Computed values

When Al6P2As3Sb in Pmm2 is calculated with GGA-PBEsol, the vL (polycrystal) is 6.029 km/s, the polycrystalline shear wave velocity is 3.379 km/s and the Debye temperature from elastic wave velocities is 394.1 K.